rhombohedral CsGeCl3 in R3m, +1.5% biaxial strain in the (0001) plane, other dimensions held by HSE06@PBE => calculated smallest direct gap 2.973 eV
BiSbSe3, 2D form, -1.2% biaxial strain in its plane by GGA-PBEsol => electron effective mass 0.11 m_e
Ga5As3Sb2 in R3m by r²SCAN (remark: doubtful: it includes the strain energy of another functional's geometry) => formation energy -0.32 eV/atom
MoGa in No. 198, on the lattice of MoSi by WC => density of states within about 0.2 eV of the Fermi level 0.652 states/eV per atom
Sc2PbHfO6 in Pmn21 by MACE-MPA-0 (machine-learned potential) => formation energy -3.13 eV/atom
MgZnHgTe3 in No. 44, +2% biaxial strain in the (001) plane, other dimensions held by PBE0@PBE => calculated band gap 1.96 eV
LaYAl2O6 in No. 155, +2.4% biaxial strain in the (0001) plane by GW (G0W0 from PBEsol) => calculated smallest direct gap 6.901 eV
Ba3Ru2MnO9 in No. 194 by PBE+U => volume 14.2 Å³/atom
ordered GaSe0.5S0.5 in No. 156, -1.5% biaxial strain in the (0001) plane by HSE06@PBE => calculated smallest direct gap 2.272 eV
Ba2TiSnO6 in No. 123, at 4 GPa by LAK (remark: doubtful) => electron effective mass 2.95 m_e
MnMoGa2 in P21/m by GGA-PBE => mean distance from the Ga site to its 13 nearest neighbours 2.829 Å
ordered SrZr0.5Ti0.5O3 in No. 99 by B3LYP => calculated smallest direct gap 4.408 eV
Ag2NiSn in No. 59 by GGA-PBE => density of states within about 0.2 eV of the Fermi level 0.482 states/eV per atom
SiS2-type BeCl2, -1% biaxial strain in the (100) plane by GLLB-SC => electron effective mass 0.66 m_e
weberite-type Ag2CoGaF7 by PBE+U => largest spin moment on one atom 2.790 μB
ordered In0.375Ga0.25Al0.375N in No. 156, -1.2% uniaxial strain along [11-20] by SevenNet-0 (machine-learned potential) => volume 12.8 Å³/atom
ordered Hf0.5Zr0.25Ti0.25S0.5Se1.5 in No. 8, +1.5% biaxial strain in the (100) plane, other dimensions held by r²SCAN+D3(BJ) => energy relative to the unstrained cell 4.764 meV/atom, mean in-plane stress, positive in tension 2.217 GPa
Ge2Sb2Te5 in No. 8, -3% biaxial strain in the (001) plane, other dimensions held by HSEsol => calculated band gap 0.00 eV [experiment: unstrained Ge2Sb2Te5 (amorphous): optical gap 0.7 eV (optical absorption)]
Ta2NbAsO10 in No. 38 by r²SCAN+D3(BJ) => calculated smallest direct gap 3.728 eV
ScMnO3 in No. 167 by MACE-MPA-0 (machine-learned potential) => volume 11.0 Å³/atom
Mo2ReS5Se, 2D form, +2% uniaxial strain along a shortest lattice vector, other dimensions held by GGA-PBEsol (remark: doubtful) => work function 4.37 eV
ordered AlTe0.5Se0.25S0.25 in No. 156 by PBEsol+D3(BJ) (remark: doubtful: it includes the strain energy of another functional's geometry) => formation energy -0.48 eV/atom
TaVP2 in No. 123 by PET-OMat-S (machine-learned potential) (remark: not the ground state) => volume 15.6 Å³/atom
TaRuIrCo in No. 47, +0.8% uniaxial strain along [100] by r²SCAN => lattice constant a 3.799 Å, lattice constant b 3.790 Å, lattice constant c 3.843 Å, density 16.00 g/cm³, mean distance to the nearest neighbour 2.683 Å, shortest distance from Ru to its first shell of neighbours 2.683 Å